Simulation summary

We ran PBEsol on SnZrHfO6 (P3m1) and found that its energy of formation is -2.89 eV per atom. We ran rSCAN on ScSi2TaO8 (I-4m2) (biaxial ε_∥ = +1.5%, (110) plane) and found that its mean electron mass is 1.57 electron masses. We ran WC on ZrHfO4 (P-4m2) (biaxial ε_∥ = +0.5%, (001) plane) and found that its computed smallest direct gap is 4.241 eV. When Sc2Pb2Se5 (P-3m1) is calculated with LDA, the lowest optical phonon at the zone centre (negative if imaginary) is 40.04 cm⁻¹. We ran SevenNet-l3i5 (machine-learned potential) on BiOF (R-3m) (-1.2% biaxial strain in the (0001) plane) and found that its energy relative to the unstrained cell is 1.986 meV/atom and its mean in-plane stress, positive in tension is -1.665 GPa. We ran LAK on Pb2SnCa (P4/mmm) (remark: doubtful) and found that its mean Fermi velocity is 6.095 10⁵ m/s. When ScYO3 (R32) is calculated with PBE, the lowest optical phonon at the zone centre (negative if imaginary) is 156.3 cm⁻¹. We ran MACE-MPA-0+D3(BJ) (machine-learned potential) on Al3InO6 (Cm) and found that its lowest optical phonon at the zone centre (negative if imaginary) is 81.06 cm⁻¹. We ran PBE+D3(BJ) on 2H-WSe2 (P63/mmc) (-3% biaxial strain in the (0001) plane) and found that its strain normal to the (0001) plane is 1.211 %. We ran PBE on SnCdPAs (R3m) and found that its density of states within about 0.2 eV of the Fermi level is 0.228 states/eV per atom and its mean Fermi velocity is 3.609 10⁵ m/s. We ran PBE on Ge3C (C2/m) (biaxial ε_∥ = +1%, (010) plane) and found that its density of states within about 0.2 eV of the Fermi level is 0.082 states/eV per atom, its energy relative to the unstrained cell is 2.205 meV/atom and its mean in-plane stress, positive in tension is 1.948 GPa. We ran PET-OMat-S+D3(BJ) (machine-learned potential) on AuAgTe (Cmcm) ([001] axis strained uniaxially by -1.5%) (remark: doubtful: it relaxed to a cell whose proportions differ from the given one's by over 8%; without LO-TO splitting) and found that its top optical phonon is 183 cm⁻¹. We ran PBEsol on CuNi6Co (P4/mmm) and found that its lattice constant a is 3.474 Å, its lattice constant c is 6.948 Å, its density is 9.400 g/cm³, its mean distance to the nearest neighbour is 2.442 Å, its shortest distance from Cu to its first shell of neighbours is 2.456 Å and its longest distance from Cu to its first shell of neighbours is 2.476 Å. When CSi3 (C2/m) is calculated with PBE, the volume is 14.9 Å³ per atom. We ran PBEsol on Ni3PdSi4 (Pm) and found that its volume is 12.5 Å³ per atom. When MoWSe4 (P-6m2) (biaxial ε_∥ = +2.4%, (0001) plane) is calculated with PBE+D3(BJ), the volume is 20.6 Å³ per atom.